Computed values

Measurements on unstrained TiO2 (anatase, I41/amd) find an electron mass of 1 m_e (smallest effective mass, slightly oxygen-deficient). With DFT (LDA), we obtain for titanium dioxide [P4$_2$/nmc] (lattice parameters set to HfO$_2$ values) a mean electron mass of 0.66 electron masses.
With DFT-PBE, we obtain for In$_4$AlP$_5$ [Imm2] ((100) plane strained biaxially by -2.4%, remaining dimensions unchanged) a mean electron mass of 0.10 electron masses.
With DFT-PBEsol, we obtain for InAl$_2$N$_3$ [Cc] (-1.5% isotropic strain within the (010) plane) a mean electron mass of 0.24 electron masses.
With DFT (r2SCAN), we obtain for Pb2ZrHfO6 [P4mm] a mean electron mass of 0.33 electron masses.
Calculations on TiSiO4 [P2] with PBEsol+U yield a mean electron mass of 1.80 electron masses.
With DFT-PBE, we obtain for wolframite-type zinc tungstate ((001) plane strained biaxially by +1%, remaining dimensions unchanged) a mean electron mass of 1.25 electron masses.
With DFT (LDA), we obtain for Sr$_2$HfPbO$_6$ [P4/mmm] a mean electron mass of 0.22 electron masses.
With DFT-PBE, we obtain for MgZr$_2$O$_5$ [Cmcm] ((001) plane strained biaxially by +1.5%, remaining dimensions unchanged) a mean electron mass of 1.63 electron masses.